r²SCAN gives La5Ge3N9 in Aea2 a shortest Ge–N distance of 1.82 angstrom and a shortest La–N distance of 2.36 angstrom.

r²SCAN+U gives KCr5O8 in C2/m a shortest Cr–O distance of 1.93 angstrom and a shortest K–O distance of 2.82 angstrom.

r²SCAN predicts that ScNi4Zn in F-43m has a d_NN(Ni–Ni) of 2.35 angstrom, a shortest Ni–Zn distance of 2.77 angstrom and a shortest Sc–Ni distance of 2.78 angstrom.

r²SCAN+rVV10 predicts that C10H8F6N8O in Cc has a shortest H–N distance of 1.01 angstrom, a shortest C–H distance of 1.08 angstrom, a shortest C–O distance of 1.23 angstrom, a shortest C–N distance of 1.31 angstrom, a shortest C–F distance of 1.33 angstrom and a d_NN(N–N) of 1.36 angstrom.

r²SCAN gives Ni6GeSi in P4/mmm a d_NN(Ni–Ni) of 2.42 angstrom, a shortest Ni–Si distance of 2.42 angstrom and a shortest Ni–Ge distance of 2.49 angstrom.

r²SCAN gives MnAu3 in I4/mmm a d_NN(Au–Au) of 2.88 angstrom and a shortest Mn–Au distance of 2.88 angstrom.

r²SCAN gives Ba5Ag2 in C2/c a shortest Ba–Ag distance of 3.41 angstrom.

r²SCAN predicts that La2GaGe2 in C2/m has a shortest Ga–Ge distance of 2.49 angstrom, a d_NN(Ge–Ge) of 2.49 angstrom, a shortest La–Ga distance of 3.09 angstrom and a shortest La–Ge distance of 3.11 angstrom.